Simulation summary

1. cubic Al1 Mo1 Ru2 in #225, rhenium-for-molybdenum substitution, 1 in every 8 substituted: DFT (PBEsol) ΔE_sub 0.8 eV
2. monoclinic C1 Si1 in #12, neutral silicon vacancy defect (4-fold site), 48 atoms per supercell: DFT (r2SCAN) (remark: doubtful: a label or description may not fit the structure that was computed) mean outward relaxation of the nearest neighbours around the defect 0.214 angstrom
3. orthorhombic ordered Sn0.25Si0.75O2 in #65, neutral silicon vacancy defect (site 1 of 2), 24 atoms per supercell: DFT-LDA (remark: doubtful: the moment doesn't fit the electron count, so bands are partly filled on this k-mesh) total spin magnetic moment of the cell 3.673 μB, highest spin moment of any atom 0.537 μB
4. In3GaSb4 in P-43m: PET-MAD-S 1.6 (machine-learned potential) bulk modulus 44 GPa
5. orthorhombic ordered Sn0.5Ge0.5O2 in #30, neutral tin vacancy defect, 24 atoms per supercell: DFT (PBE) mean outward relaxation of the nearest neighbours around the defect 0.029 angstrom, maximum displacement of a host atom from its unrelaxed position 0.185 angstrom
6. Cd10SSe9 in P1, neutral Se interstitial, 40-atom cell, from the pure elements: DFT (r2SCAN) (remark: doubtful: it includes the strain energy of another functional's geometry) defect formation energy 1.8 eV
7. rhombohedral Mg2 S1 Se6 Si1 in #146, sheet, 2-layer stack: PBE+D3(BJ) mean nearest-neighbour distance 2.329 angstrom, z_max − z_min of the atomic positions 10.06 angstrom, mean interlayer distance 6.598 angstrom
8. Cd2Hg2SeTe3 in R3m, Al substituting for Hg (next to 4 Te), 1 in 8: PBE+D3 (remark: doubtful: it includes the strain energy of another functional's geometry) ΔE_sub -0.6 eV
9. ferruccite (NaBF4) in #63, (001) facet, film thickness 3.4 Å: DFT (PBEsol) electron affinity χ 1.6 eV
10. PdSi in P213, (001) surface, 4.9 Å film: optB88-vdW (remark: doubtful: it includes the strain energy of another functional's geometry) specific surface energy 0.7 J m-2
11. hexagonal N1 Ta1 in #194, (10-10) facet, film thickness 7.6 Å: DFT (r2SCAN) E_vac − E_F 4.4 eV [experiment: N1 Ta1 (phase not stated): work function 4.3 eV (film, approximate, gate metal)]
12. orthorhombic Al1 Co8 Nb1 Ti2 in #25: DFT (PBEsol) lattice parameter a 4.630 angstrom, cell length b 4.632 angstrom, c 6.561 angstrom